Calculated properties

Compound & Theory & N-C distance in the transition state (breaking bond) [Å] & Magnitude of the transition state's imaginary frequency (rigid slab) [cm-1] & Net Bader charge on the adsorbate in the transition state [e] & Zero-point correction to the forward barrier [eV] \\
\hline
CH$_{3}$N(CH$_{3}$)CH$_{2}$CHN(CH$_{3}$)CH$_{3}$* → CH$_{3}$N(CH$_{3}$)CH$_{2}$CH* + N(CH$_{3}$)$_{2}$* on Al-terminated NiAl(100) & rev-vdW-DF2 & 2.26 & 288 & -1.50 & -0.15 \\